{"formula": "α-cristobalite SiO2(101) slab with single (Q3) silanols at a coverage of 4.9 nm⁻²", "case": "C atom (in C2H6ClSi; bonded to 3 H and Si; one of 2 alike) of the adsorbed product of the step O-H* + SiMe3Cl → O-SiMe2Cl* + CH4, coverage 0.61 per nm²", "xc": "PBEsol ΔSCF on r2SCAN+rVV10 geometries", "remark": "not checked against measurements; the product may have lower forms", "C 1s BE shift referenced to C attached to 3 H and one Si in chlorotrimethylsilane vapor [eV]": -0.15}
{"formula": "bare Ru(0001)", "case": "C atom (bonded to H, 2 C and Ru; one of 5 alike) of intact adsorbed RuCpEt(CO)2, coverage 0.99 per nm²", "xc": "PBEsol ΔSCF on r2SCAN+rVV10 geometries", "remark": "not checked against measurements; at best metastable, as a reacted form is lower", "core-level C 1s binding-energy shift (relative to C bonded to H, 2 C and Ru in gaseous RuCpEt(CO)2, after adding the adsorbate-free surface's work function) [eV]": -1.12}
{"formula": "a-HfO2 with OH coverage of 6.7 nm⁻²", "case": "C atom (bonded to H and 2 C; one of 4 alike) of intact adsorbed benzotriazole, coverage 0.84 per nm²", "xc": "PBEsol ΔSCF on r2SCAN+rVV10 geometries", "remark": "not checked against measurements; one small patch, and a learned potential made the glass", "core-level C 1s binding-energy shift (relative to C bonded to H and 2 C in gaseous benzotriazole, 1.38 and 1.40 Å from its heavy neighbours) [eV]": -0.82}